We ran r2SCAN + spin-orbit coupling on AgGaSe2 [P-4m2] and found that its valence-band spin splitting is 0.00 meV, its valence-band spin-splitting coefficient α is 0.29 eV Å, its SOC-induced conduction-band spin splitting is 0.00 meV and its CB spin-splitting coefficient α is 0.41 eV Å. We ran r2SCAN + spin-orbit coupling on YAg2BiSe4 [P2/m] and found that its valence-band spin splitting is 0.00 meV, its valence-band spin-splitting coefficient α is 0.00 eV Å, its SOC-induced conduction-band spin splitting is 0.00 meV and its CB spin-splitting coefficient α is 0.00 eV Å. We ran r2SCAN + spin-orbit coupling on Ge(SH)2S [Imm2] and found that its valence-band spin splitting is 0.00 meV and its SOC-induced conduction-band spin splitting is 0.00 meV. When AgCdInF6 [P42nm] is calculated with r2SCAN + spin-orbit coupling, the valence-band spin splitting is 0.00 meV and the SOC-induced conduction-band spin splitting is 0.00 meV. When K2UO2S2 [C2/m] is calculated with r2SCAN + spin-orbit coupling, the valence-band spin splitting is 0.00 meV, the valence-band spin-splitting coefficient α is 0.00 eV Å, the SOC-induced conduction-band spin splitting is 0.00 meV and the CB spin-splitting coefficient α is 0.00 eV Å. We ran r2SCAN + spin-orbit coupling on C13H14N2O5S [P-1] and found that its valence-band spin splitting is 0.00 meV, its valence-band spin-splitting coefficient α is 0.00 eV Å, its SOC-induced conduction-band spin splitting is 0.00 meV and its CB spin-splitting coefficient α is 0.00 eV Å. We ran r2SCAN + spin-orbit coupling on HgCd4F10 [R-3m] and found that its valence-band spin splitting is 0.00 meV, its valence-band spin-splitting coefficient α is 0.00 eV Å, its SOC-induced conduction-band spin splitting is 0.00 meV and its CB spin-splitting coefficient α is 0.00 eV Å. We ran r2SCAN + spin-orbit coupling on ordered Sr0.5Ca2.5P2 [C2/m] and found that its valence-band spin splitting is 0.00 meV, its valence-band spin-splitting coefficient α is 0.00 eV Å, its SOC-induced conduction-band spin splitting is 0.00 meV and its CB spin-splitting coefficient α is 0.00 eV Å.